Task: estimate the r²SCAN result for a film with its surfaces parallel to the (001) planes of VSr2O4 (thickness ≈ 13 Å, Ca substituted for the outermost Sr).
Answer: work function 2.77 eV

Q: What does GGA-PBEsol give for Ru2TaTi(110) in #123 (4.3 Å thick)?
A: The work function is 4.42 eV.